First-principles data

crystal & space group & theory & NN Sc–Al separation [Å] & NN Sc–Au separation [Å] \\
\hline
Sc2AuAl & P4/mmm & DFT-r2SCAN & 2.94 & 2.94 \\